H$_3$SI (R3m) was studied in r²SCAN+rVV10, where its effective mass of conduction electrons within the a–b plane equals 0.60 mₑ and its effective electron mass in the c direction equals 1.1 mₑ.
SrNiRuB$_2$ (I$\bar{4}$m2) was studied in r2SCAN, where its optical absorption per unit volume of a small spherical particle in water between 400 and 700 nm equals 17 μm²/μm³ and its optical absorption per unit volume of a small spherical particle in water between 700 and 1350 nm equals 6.4 μm²/μm³.
LiSrTa$_2$O$_6$F (Imma) was studied in r2SCAN, where its formation enthalpy equals -3.24 eV atom⁻¹.
CaRhSn (Pnma) was studied in r2SCAN, where its bare conduction-electron plasma energy E$_p$ equals 4.00 eV, its minimum Drude plasma frequency over polarization directions equals 3.18 eV, its lowest plasmon excitation energy equals 12.55 eV, its −ε$_1$/ε$_2$ at 633 nm equals 0.59, its solar absorptance of an opaque sample equals 39 % and its visible transmittance T$_{vis}$ at a film thickness of 10 nm equals 43 %.